At the DFT-LDA level, the (1 1 0) face of γ-copper(I) chloride (d_slab = 5.6 Å) (remark: doubtful: it includes the strain energy of another functional's geometry) shows a surface formation energy of 0.13 J m⁻². At the GGA-PBE level, the (1 1 0) face of cubic CoFe (Pm-3m) (d_slab = 5.9 Å) (remark: doubtful: it includes the strain energy of another functional's geometry) shows a surface formation energy of 2.90 J m⁻². According to DFT-LDA, the (001) surface of SnF2 (P41212) (10.6 Å film) has a surface formation energy of 0.42 J m⁻². At the GGA-PBEsol level, the (0 1 0) face of monoclinic Ga2Al3NP4 (Cm) (d_slab = 3.7 Å) shows a surface formation energy of 0.73 J m⁻². At the r²SCAN+rVV10 level, the (1 1 0) face of orthorhombic RuCoNiGe6 (Imm2) (d_slab = 13.1 Å) (remark: doubtful: it includes the strain energy of another functional's geometry) shows a surface formation energy of 1.10 J m⁻². At the GGA-PBE level, the (0 0 1) face of monoclinic GeSiO4 (P21) (d_slab = 14.3 Å) shows a surface formation energy of 1.46 J m⁻². According to PET-OMat-S+D3(BJ) (machine-learned potential), the (1 0 0) face of alpha-lead dioxide (Pbcn) (d_slab = 7.6 Å) has a surface formation energy of 1.29 J m⁻². At the GGA-PBE level, the (0 1 0) face of orthorhombic Na2CdCl4 (Pbam) (d_slab = 17.7 Å) (remark: doubtful: it includes the strain energy of another functional's geometry) shows a surface formation energy of 0.18 J m⁻². At the DFT-LDA level, the (1 1 0) face of cubic MnS (manganese sulfide) (Fm-3m) (d_slab = 10.1 Å) shows a surface formation energy of 0.97 J m⁻². According to GGA-PBEsol, the (0 1 0) face of orthorhombic cesium lead bromide (d_slab = 4.5 Å) has a surface formation energy of 0.13 J m⁻². At the GGA-PBE level, the (0 0 1) face of orthorhombic HfGe2 (hafnium digermanide) (Cmcm) (d_slab = 3.7 Å) (remark: doubtful: it includes the strain energy of another functional's geometry) shows a surface formation energy of 1.21 J m⁻². At the optB88-vdW level, the (0 0 1) face of orthorhombic platinum silicide (d_slab = 11.8 Å) (remark: doubtful: it includes the strain energy of another functional's geometry) shows a surface formation energy of 1.58 J m⁻². According to PET-OMat-S (machine-learned potential), the (11-20) face of trigonal Ta2W2CN3 (P3m1) (d_slab = 5.8 Å) has a surface formation energy of 2.46 J m⁻². At the PBE+D3 level, the (11-20) face of trigonal Al3P2As (P3m1) (d_slab = 9.8 Å) (remark: doubtful: it includes the strain energy of another functional's geometry) shows a surface formation energy of 1.06 J m⁻². At the PET-OMat-S (machine-learned potential) level, the (1 0 0) face of orthorhombic PtPdGeSi (Pmn21) (d_slab = 8.9 Å) shows a surface formation energy of 1.14 J m⁻². Experimentally, Fe (α (bcc), Im-3m) has a mean surface energy of 2.2 J/m². At the GGA-PBEsol level, the (001) surface of bcc Fe (Im-3m) (5.6 Å film) shows a surface formation energy of 3.05 J m⁻².